Calculated properties

According to rev-vdW-DF2, Al2AsP (11-20) (R3m) (5.9 Å thin film) (remark: doubtful: it includes the strain energy of another functional's geometry) has a surface energy of 1.0 J m-2.